r2SCAN+rVV10 gives wurtzite Al0.75Sc0.25N with B on 4.17% of the cation sites (stress-free, one quasi-random Al34Sc12B2N48 cell) a (Z*11 + Z*22)/2 of Al, mean, with axis 3 along c of 2.60 e, a Z*33(Al), mean, with axis 3 along c of 2.75 e, a (Z*11 + Z*22)/2 of Sc, mean, with axis 3 along c of 3.00 e, a Z*33(Sc), mean, with axis 3 along c of 3.24 e, a (Z*11 + Z*22)/2 of B, mean, with axis 3 along c of 2.57 e and a Z*33(B), mean, with axis 3 along c of 2.52 e.
rev-vdW-DF2 predicts that Ti(CH3CH(CH3)O)(CH3C(CH3)O) adsorbed on Si-terminated C49-TiSi2(021) (axes a < c < b) (remark: the surface itself rearranges) has a d(Ti_ads–Si_surf), shortest of 2.45 Å, a shortest Ti-Ti bond length at the adsorbate/surface interface of 3.12 Å, a d(C_ads–Si_surf), shortest of 1.98 Å, a d(O_ads–Ti_surf), shortest of 2.36 Å, a d(C–C) in the adsorbate of 1.52 Å and a r_max(Ti–O), adsorbate-internal bonds of 1.95 Å.
transition-state theory on optB88-vdW//r2SCAN+rVV10 predicts that the reaction O-H* + Ru(tmm)(CO)3 → O-Ru(CO)3(tmm·H)* (Ru(tmm)(CO)3 = tricarbonyl(trimethylenemethane)ruthenium) at a full inhibitor layer of acetic acid (bound by AcOH + OH* → C2H3O2* + H2O; 6.7 per nm²), less one molecule per cell, on amorphous HfO2 with 6.7 OH per nm² (1.19 nm² cell, gas at 10 Pa) (remark: not checked against measurements; a surface atom is drawn up, over an unknown barrier; an unconfirmed saddle; one patch of a glass that a learned potential made; the product can fall back, so it assumes a further step that takes 1 s; with estimated vibrations) has a log₁₀ of the net reaction rate per surface site (s⁻¹) at 150 °C, side reactions ignored of -18.7, a log₁₀ of the net reaction rate per surface site (s⁻¹) at 250 °C, side reactions ignored of -17.9 and a log₁₀ of the net reaction rate per surface site (s⁻¹) at 350 °C, side reactions ignored of -17.4.
transition-state theory on r2SCAN+rVV10 gives the reaction Ru(tmm)(CO)3 → Ru(tmm)(CO)2* + CO* (Ru(tmm)(CO)3 = tricarbonyl(trimethylenemethane)ruthenium) at a full inhibitor layer of bis(dimethylamino)dimethylsilane (bound by SiMe2(NMe2)2 → SiC6H17N2* + ½ H2; 2.0 per nm²) on bare (110) face of molybdenum (lateral cell area 1.54 nm², under 10 Pa of gas) (remark: not checked against measurements; from a constrained structure, not a true saddle; the inhibitors move aside, over an unknown barrier; the rate leaves out the wait in a deeper state, so may be far too fast; the top may be a constrained point on the way into the layer; with estimated vibrations) a log₁₀ of the Arrhenius prefactor for the surface reaction starting from the adsorbed state, in s⁻¹, at 250 °C of 11.0 and a base-10 logarithm of the unimolecular rate constant from the adsorbed state in s⁻¹ at 250 °C of 10.7.
DFT-r2SCAN gives an O atom (neighbours Zn at 1.95 Å (which has 4 O), Zn at 2.03 Å (4 O), Zn at 2.07 Å (4 O), In at 2.14 Å (4 O); 2.54 Å from the defect) at an O vacancy holding one H (charge +1; as H on metal; the missing O was bonded to 1 In and 4 Zn; nearest metals Zn at 1.8 Å, Zn at 2.2 Å, In at 2.2 Å, Zn at 2.6 Å and Zn at 2.7 Å) in non-crystalline In-Zn oxide of metal composition In:Zn = 1:5 (remark: not checked against measurements; a learned potential made the glass; without the cell's charged background, about 0.2 eV higher per unit of positive charge; with the core hole its sign may differ) an initial-state O 1s core-level binding energy shift relative to the O average in the defect-free film of 0.22 eV and an initial-state O 1s core-level binding energy shift relative to the same atom in the defect-free structure of -0.36 eV.
r2SCAN+rVV10//rev-vdW-DF2 predicts that the dissociation of adsorbed OH into adsorbed H and O on Al-terminated Al₃Ta(110) (remark: not checked against measurements) has an energy of reaction with all species adsorbed separately of 0.00 eV.
r2SCAN+rVV10 gives hydroxylated α-Al₂O₃(0001) with 15.3 bridge-bonded OH per nm², in which 15.3 OH per nm² have been substituted by F (cell area 1.37 nm²) (remark: from a provisional projection) a mean ICOHP for F-Al pairs where the added F binds to 2 Al of -5.29 eV and an avg. F-Al bond order from ICOBI, added F on 2 Al of 0.37.
DFT-r2SCAN gives an In atom (neighbours O at 2.10, 2.13, 2.14, 2.24 and 2.58 Å; nearest metal Ga at 3.12 Å; 3.55 Å from the defect) with the most spin in its sphere at an O vacancy holding one H (charge 0; as H on metal; the missing O was bonded to 3 Ga; nearest metals Ga at 1.7 Å, Ga at 1.8 Å, Ga at 2.2 Å, Ga at 3.4 Å and Ga at 3.5 Å) in non-crystalline In-Ga oxide of metal composition In:Ga = 1:5 (remark: not checked against measurements; a learned potential made the glass; it may ionize in a larger cell; this method's Ga and In couplings were 30 to 70% too small in two measured radicals; the isotropic part lacks core polarization; this form is never the stable one in HSE06) an a_iso(¹¹⁵In) of 3381 MHz, a principal value of A(¹¹⁵In) with the smallest magnitude of 3328 MHz, an intermediate-magnitude principal value of the ¹¹⁵In hyperfine tensor of 3330 MHz and a ¹¹⁵In hyperfine coupling tensor principal component (largest in magnitude) of 3486 MHz.
rev-vdW-DF2 gives CH₃N(CH₃)CH₂C(CH₃)O(ads) on Al-terminated CuAl₂(001), θ phase (remark: this method missed its lab check on binding energies) an adsorption Gibbs free energy ΔG_ads(T, p) at T = 200 °C and p = 10 Pa, harmonic approximation of -1.29 eV, an adsorption Gibbs free energy ΔG_ads(T, p) at T = 300 °C and p = 10 Pa, harmonic approximation of -0.96 eV and an adsorption Gibbs free energy ΔG_ads(T, p) at T = 400 °C and p = 10 Pa, harmonic approximation of -0.63 eV.
ωB97M-V/C-PCM//B3LYP-D4 with no outer waters predicts that the formation of [VO₂(C₄H₄O₆)(H₂O)]⁻ and H₂O from [VO₂(OH)₂]⁻ and C₄H₆O₆ in aqueous media (ligand, in any protonation state: L-tartrate) (remark: not checked against measurements, and ωB97M-V/SMD's mean absolute error on binding constants is 8.1 log units) has a log10(Keq) at T = 25 °C of 2.4.
HSE06 ΔSCF on r2SCAN+rVV10 geometries gives an F atom (bonded to Hf; one of 3 alike) of intact adsorbed HfF4 on dried amorphous SiO2, with strained, exposed Si and 1.4 free OH per nm² (coverage 0.69 per nm²) (remark: not checked against measurements; one small patch, and a learned potential made the glass; the surface is metastable, as it has a lower form; partly dissociated, with a bond stretched by over 18%; at best metastable, as a reacted form is lower) a F 1s binding energy shift relative to F bonded to Hf in gas-phase HfF₄ of -1.73 eV.
DFT (LDA) gives polar orthorhombic (Pca21) Hf0.5Zr0.5O2 with In on 12.5% of the cation sites and Nb on 12.5% of the cation sites (stress-free, one quasi-random Hf12Zr12In4Nb4O64 cell, lowest unconstrained path found for polarization reversal in 32 formula units) (remark: not checked against measurements) a ferroelectric switching barrier of 40.6 meV per formula unit.